Zr3CON (space group Imm2) by r2SCAN -> density 7.03 g/cm³, cohesive energy 7.32 eV/atom, states at Fermi level 0.32 per eV per atom
RbSeTl (space group #11) by r²SCAN+rVV10 -> volume 36.6 Å³/atom